| Compound | Symmetry | System | Theory | Remark | Result |
|---|---|---|---|---|---|
| TaMn3 | #156 | neutral Mn vacancy defect (site 2 of 5), calculated in a cell of 36 atoms | PBEsol | not the ground state | electronic DOS in a window of about ±0.4 eV centered on the Fermi energy 1.291 states/eV per atom; electron spin polarization in an energy window around EF -2.00 %; total spin moment ms of the cell 10.37 μB; largest local magnetic moment (spin contribution) 2.866 μB |
| Pt7SnSb2 | #139 | - | PBEsol | - | minimum optical phonon frequency ω_min at the Γ point (imaginary modes negative) 50.11 cm⁻¹ |
| V4SeS3 | #6 | - | r2SCAN | doubtful: two programs disagree under PBEsol | optical constant k at λ = 589 nm 2.931 |
| Zr3ZnN | #63 | (110) facet, film 12.7 angstroms in thickness | r2SCAN | - | γ_surf 2.13 J m⁻² |
| Ba2Pd4As3Bi | C222 | Cu substituting for Pd (site 2 of 3), 1 in 12 | r2SCAN | - | substitutional energy 0.55 eV |
| Hf4Ta2Al3C3 | #15 | neutral C vacancy defect (site 1 of 2), 24-atom host supercell, chemical potentials taken from the elemental phases | HSE06 | doubtful: it includes the strain energy of another functional's geometry | defect formation enthalpy ΔHf 3.57 eV |
| GeSi7 | #166 | Al-for-Si substitution (next to 6 Si), substituted fraction x = 1/28 | r2SCAN | - | unit cell dimension a 4.908 Å; length of lattice vector c 25.01 Å; average bond length at the dopant site (6 nearest neighbors) 2.554 Å; atomic volume change ΔΩ/Ω0 0.847 % |
| P2WO8 | C2/m | - | HSE06 | - | computed largest gap near EF 3.622 eV; computed E_LUMO − E_HOMO 3.622 eV |